At the DFT-r2SCAN level, tetragonal Ba5Ho8Zn4O21 (I4/m, tetragonal) shows a bulk modulus B of 136 GPa.